Within HSE06 + spin-orbit coupling, electrons as charge carriers in CdSiAsP (Cc, no. 9) is found to have a max. power factor/τ (Seebeck magnitude ≥ 100 μV/K, T = 300 K) of 2.6 ×10¹⁰ W/(m K² s) and a max. power factor/τ (Seebeck magnitude ≥ 100 μV/K, T = 600 K) of 38 ×10¹⁰ W/(m K² s).